DFT results

| Formula | Symmetry | Case | Method | Remark | Result |
|---|---|---|---|---|---|
| rhombohedral Au₂AgZn | R3̄m, no. 166 | - | BLYP | - | resistivity–mean free path product in the basal plane 9.468 10⁻¹⁶ Ω m²; ρ × λ parallel to the c axis 9.358 10⁻¹⁶ Ω m² |
| orthorhombic Sc₃NiCu₂ | Cmmm, no. 65 | +3% (001) biaxial strain, out-of-plane dimension fixed | r2SCAN meta-GGA | without LO-TO splitting | ω_max(Γ) 220 1/cm |
| rhombohedral Ga₃Al₂N₄As | R3m, no. 160 | - | HSE06 hybrid DFT | - | calculated bandgap 0.00 eV |
| WIn2PO8 | Cmmm | - | vdW-DF-C09 | - | atomic volume 11.2 Å³/atom |